Crystal & System & Method & Remark & Result \\
\hline
amorphous indium gallium zinc oxide with an atomic ratio of In:Ga:Zn = 3:2:1 & O atom (bonded to 1 In, 1 Ga and 1 Zn; to 1 In, 1 Ga and 2 Zn without the defect; 3.69 Å from the defect) at an O vacancy holding two H (charge +2; as one H on metal and a hydroxyl; the missing O was bonded to 3 In and 1 Ga; nearest metals In at 2.1 Å, In at 2.2 Å, Ga at 2.4 Å, In at 2.4 Å and Ga at 3.7 Å) & DFT-r2SCAN & not checked against measurements; a learned potential made the glass; without the cell's charged background, about 0.2 eV higher per unit of positive charge; with the core hole its sign may differ & ΔE$_{B}$(O 1s, initial state) with respect to the pristine-film O average -0.17 eV; O 1s binding energy shift without final-state effects, relative to the same atom in the absence of the defect -0.03 eV \\
acetylacetone (enol) adsorbed on GaN(0001), with three F for every four top Ga atoms & non-dissociative adsorption, θ = 0.95 nm⁻² & r2SCAN+rVV10 & the slab has an unscreened polarization field; a bond of the surface opens & d$_{min}$(O_ads-Ga_surf) 1.92 Å; length of the shortest O-H···F H-bond, measured from the adsorbate H atom to the acceptor 1.39 Å; largest change in carbon-oxygen bond length on adsorption 0.034 Å; largest change in C-C bond length on adsorption -0.032 Å; largest change in oxygen-hydrogen bond length on adsorption 0.012 Å \\
O interstitial in an amorphous Ga-Zn mixed oxide (Ga:Zn = 5:1 by moles of metal) & - & DFT-r2SCAN & a learned potential made the glass; not checked against measurements; it may sooner change its charge at most sites; a lower hop is often missed & standard deviation over sites of the lowest single-hop barrier (charge 0, the O-O bond passes to another pair of O) 0.21 eV \\
adsorbed W monomer on a pseudomorphic Rh double layer on Ru(0001) & - & DFT-PBEsol & the same calculation in r2SCAN+rVV10 missed its lab check on metal adatoms; the added element's arrangement is assumed & ΔE$_{ads}$ from the free atom (negative = exothermic) -7.744 eV \\